DFT results

Mo(CO)6 on a suspended single layer of MoS2, adsorbed as the whole molecule, 0.72 per square nanometre
functional: r2SCAN+rVV10
remark: not checked against measurements
adsorption energy (negative if bound): -0.37 eV